DFT results

[r2SCAN meta-GGA] cubic DyPt4In (F-43m, No. 216): interband ε2 (3 eV) = 14, interband ε2 (5 eV) = 7.3
[r2SCAN meta-GGA] tetragonal VCr2PtN (P4/mmm, No. 123): interband ε2 (0.5 eV) = 46, interband ε2 (0.75 eV) = 34, interband ε2 (1 eV) = 30, interband ε2 (1.25 eV) = 28, interband ε2 (1.5 eV) = 27, interband ε2 (2 eV) = 23
[r2SCAN meta-GGA] trigonal Ca2MgGa6 (P-3m1, No. 164): interband ε2 (0.5 eV) = 109, interband ε2 (0.75 eV) = 73, interband ε2 (1 eV) = 60, interband ε2 (1.25 eV) = 40, interband ε2 (1.5 eV) = 27, interband ε2 (2 eV) = 20
[r2SCAN meta-GGA] trigonal ScZr2Ru3 (P-3m1, No. 164): interband ε2 (3 eV) = 19, interband ε2 (5 eV) = 13